According to r2SCAN, Zn3Ta2N3 (R-3m) has an energy of formation of -0.67 eV/atom.